With DFT-LDA, we obtain for In4AlGaP3As3 (Cm) (remark: doubtful: it includes the strain energy of another functional's geometry) a mixing energy relative to In4Ga2P3As3 and In4Al2P3As3 in the Cm structure of 0.426 meV per atom.